According to HSE06 hybrid DFT, Rb$_2$PbGeCl$_6$ (space group P1) has a calculated least direct gap of 2.37 eV, a calculated band gap with spin-orbit coupling of 1.77 eV and a calculated least direct gap with spin-orbit coupling of 1.77 eV. According to HSE06 hybrid DFT, Ba3GaO5 (space group I4/mcm) has a calculated least direct gap of 0.30 eV. According to HSE06 hybrid DFT, CsBa(BH$_4$)$_3$ (space group P2$_1$2$_1$2) has a calculated least direct gap of 7.31 eV and a calculated band gap with spin-orbit coupling of 7.28 eV. According to HSE06 hybrid DFT, Ca$_3$Sc$_2$(SeO$_3$)$_6$ (space group R-3c) has a calculated least direct gap of 5.38 eV and a calculated band gap with spin-orbit coupling of 5.38 eV.